At the RPBE on rescaled r2SCAN geometries level, an interstitial argon atom (Ar$_{i}$) in zirconium disilicide (Cmcm) (another low-energy configuration, substitutional Ar on the Si sublattice with the ejected Si left off-lattice, Ar with 2 Zr and 7 Si neighbors and 0.66 Å from the closest Si site of the perfect crystal) (remark: not checked against measurements) shows a relative energy (above r2SCAN's most stable site, which has Ar next to 2 Zr and 7 Si, host Si displaced off the lattice sites; without zero-point energy) of 0.03 eV.